Simulation summary

Task: estimate the r²SCAN result for monoclinic Ir2Co5 (C2/m, no. 12).
Answer: resistivity times mean free path along worst axis 9.10 ×10⁻¹⁶ Ω m² and spin polarisation of current 1 %

Task: estimate the r²SCAN result for monoclinic PtPdSr2 (P2_1/m, no. 11).
Answer: resistivity times mean free path along worst axis 116 ×10⁻¹⁶ Ω m²

Task: estimate the r²SCAN result for hexagonal Ga3Pd2Ca3Ge (P-62m, no. 189).
Answer: resistivity times mean free path along worst axis 22.8 ×10⁻¹⁶ Ω m²

Q: What does r²SCAN give for orthorhombic CuPd2Ca2 (Immm, no. 71)?
A: The resistivity times mean free path along worst axis is 21.0 ×10⁻¹⁶ Ω m².

Q: What does r²SCAN give for Hf2FeB2 (Cmmm)?
A: The resistivity times mean free path along worst axis is 30.2 ×10⁻¹⁶ Ω m².

Task: estimate the r²SCAN result for Sr2Ru5B4 (Fmmm).
Answer: resistivity times mean free path along worst axis 58.6 ×10⁻¹⁶ Ω m²

Q: What does r²SCAN give for monoclinic Zn4Cu2Hf3 (C2/m, no. 12)?
A: The resistivity times mean free path along worst axis is 14.6 ×10⁻¹⁶ Ω m².

Task: estimate the r²SCAN result for monoclinic Zn4Mg7La3 (C2/m, no. 12).
Answer: resistivity times mean free path along worst axis 37.7 ×10⁻¹⁶ Ω m² and spin polarisation of current 7 %

Task: estimate the r²SCAN result for rhombohedral Cu4MgSi2 (R-3m, no. 166).
Answer: resistivity times mean free path along worst axis 10.6 ×10⁻¹⁶ Ω m²

Q: What does r²SCAN give for tetragonal PdIr2Y5 (I4/mcm, no. 140)?
A: The resistivity times mean free path along worst axis is 31.0 ×10⁻¹⁶ Ω m² and the spin polarisation of current is 7 %.

Q: What does r²SCAN give for tetragonal Pt6Sr2BAs (I4mm, no. 107)?
A: The resistivity times mean free path along worst axis is 34.6 ×10⁻¹⁶ Ω m².

Task: estimate the r²SCAN result for monoclinic V6CP2 (C2/m, no. 12).
Answer: resistivity times mean free path along worst axis 16.1 ×10⁻¹⁶ Ω m²